Computed values

compound & space group & method & volume [Å³/atom] \\
\hline
Tl$_2$LiInCl$_6$ & No. 164 & GGA-PBE & 29 \\